## Ba-Ni-Ir compound BaNiIr2 (#166)
r²SCAN results
incompressibility: 103 GPa